When AlP:Sn (F-43m, N_Sn = 3.8×10²⁰ cm⁻³, 1.56% of Al sites) (periodic dopants in the neutral charge state, lattice vectors of the r2SCAN-relaxed undoped host) is calculated with DFT (r2SCAN) (remark: the same calculation in HSE06 missed its lab check), the change from spin-orbit coupling in the optical effective mass (undoped host with as many electrons in rigid bands) is 0.0 %.

When Ge-doped InN (P63mc, 1.39% of In sites substituted, 4.5×10²⁰ cm⁻³) (periodic dopants in the neutral charge state, lattice vectors of the r2SCAN-relaxed undoped host) is calculated with DFT (r2SCAN) (remark: the same calculation in HSE06 missed its lab check), the change from spin-orbit coupling in the optical effective mass (undoped host with as many electrons in rigid bands) is 0.0 %.

We ran DFT (r2SCAN) on zinc-doped GaAlAs$_{2}$ (P-4m2) containing 3.4×10²⁰ cm⁻³ of substitutional Zn_Ga (3.12% of that sublattice) (ordered alloy, periodic dopants in charge state q = 0, undoped lattice parameters from r2SCAN) (remark: the same calculation in HSE06 missed its lab check) and found that its change from spin-orbit coupling in the optical effective mass (undoped host with as many holes in rigid bands) is 23 %.

When GaAs (F-43m) with Hf on 1.56% of the Ga sites (3.4×10²⁰ cm⁻³) (periodic array of neutral dopants, at the undoped r2SCAN lattice) is calculated with DFT (r2SCAN) (remark: the same calculation in HSE06 missed its lab check; dopant states pin the Fermi level, so the carrier count is an estimate), the change from spin-orbit coupling in the optical effective mass (undoped host with as many electrons in rigid bands) is 0.0 %.

We ran DFT (r2SCAN) on CdTe:Cl (F-43m, N_Cl = 9.0×10²⁰ cm⁻³, 6.25% of Te sites) (periodic impurities in the neutral charge state, lattice vectors from r2SCAN+rVV10 before doping) (remark: the same calculation in HSE06 missed its lab check) and found that its change from spin-orbit coupling in the optical effective mass (undoped host with as many electrons in rigid bands) is 1 %.

We ran DFT (r2SCAN) on AlSb:Te (F-43m, N_Te = 2.7×10²⁰ cm⁻³, 1.56% of Sb sites) (periodic impurities in the neutral charge state, lattice vectors from r2SCAN+rVV10 before doping) (remark: the same calculation in HSE06 missed its lab check) and found that its change from spin-orbit coupling in the optical effective mass (undoped host with as many electrons in rigid bands) is 1 %.

When tantalum-doped Ga$_{2}$O$_{3}$ in the α (R-3c) phase (Ta on 6.25% of Ga sites, 2.6×10²¹ Ta atoms per cm³) (periodic dopants in the neutral charge state, lattice vectors of the r2SCAN-relaxed undoped host) is calculated with DFT (r2SCAN) (remark: the same calculation in HSE06 missed its lab check; dopant states pin the Fermi level, so the carrier count is an estimate), the change from spin-orbit coupling in the optical effective mass (undoped host with as many electrons in rigid bands) is 0.0 %.

When ZnSe:Li (F-43m, N_Li = 6.9×10²⁰ cm⁻³, 3.12% of Zn sites) (periodic dopants in the neutral charge state, lattice vectors of the r2SCAN-relaxed undoped host) is calculated with DFT (r2SCAN) (remark: the same calculation in HSE06 missed its lab check), the change from spin-orbit coupling in the optical effective mass (undoped host with as many holes in rigid bands) is 22 %.

We ran DFT (r2SCAN) on BAs (F-43m) with Zn on 1.56% of the B sites (5.7×10²⁰ cm⁻³) (periodic array of neutral dopants, at the undoped r2SCAN lattice) (remark: the same calculation in HSE06 missed its lab check) and found that its change from spin-orbit coupling in the optical effective mass (undoped host with as many holes in rigid bands) is 14 %.